Computed values

zinc-blende aluminum phosphide, +2% equibiaxial strain in (001); GGA-PBE; energy relative to the unstrained cell 6.351 meV/atom; mean in-plane stress, positive in tension 2.361 GPa